Computed values

| Crystal | Symmetry | System | Functional | Remark | Maximum spin magnetic moment on a single atom [μ_B] |
|---|---|---|---|---|---|
| MgZnF4 | P-421m | Li substituting for Zn, 1 in 4 | PBE | - | 0.105 |
| orthorhombic RuCaO3 | Pnma | (100) surface plane, 8.3 Å film | PBEsol | doubtful | 0.874 |
| cubic Al4CuCdO8 | F-43m | - | r2SCAN | - | 0.633 |
| CrVO3 | R3c | - | r2SCAN+rVV10 | not the ground state | 2.958 |
| FeMgClI2Br | - | two-dimensional structure | r2SCAN | - | 3.528 |
| orthorhombic MnCoSrBaO5 | Pmmm | - | HSE06 | - | 3.516 |
| Mn2ZnS3 | Immm | (001) surface, 16.0 Å film | HSE03 | not the ground state | 4.331 |
| rhombohedral InSc2YN4 | R-3m | neutral In-site vacancy, 32-atom cell | r2SCAN | - | 0.098 |
| cubic HfCs2I6 | Fm-3m | neutral Cs-site vacancy, 36-atom cell | B3LYP | - | 0.032 |
| MnBi2Te4 | R-3m | sheet, 2 layers | LDA (VWN) | - | 4.236 |
| Heusler Co2FeGe | - | (110) surface plane, 6.1 Å film | PBE | - | 2.910 |
| AlPb11S4Se4Te4 | P3m1 | - | PBEsol | doubtful | 0.011 |